Task: estimate the DD-PBE0 on HSE06 geometries result for a divacancy (V2) in silicon (charge -1, spin 1/2, about Cs symmetry, nucleus: Si with 3 Si at 2.34 to 2.35 Å, 5.89 Å from the atom with the most spin) (remark: the ground state is unsure; may not be the lowest state of this charge; may be spin-contaminated; not the lowest state that a search found; the isotropic part lacks core polarization).
Answer: ²⁹Si Fermi contact term 229 MHz and axial component b of the ²⁹Si hyperfine tensor (A∥ = a + 2b) 36.0 MHz